Calculated properties

According to vdW-DF3-opt2, monoclinic ordered Cd0.6Zn0.4S0.2Te0.8 (#8) has a calculated direct band gap of 0.545 eV.
According to HSE06 hybrid DFT, orthorhombic ZnSnSe2 (#59) has a calculated direct band gap of 1.159 eV, a directionally averaged hole effective mass (harmonic mean) of 0.138 m0 and a 50th-percentile optical transition energy of 3.410 eV.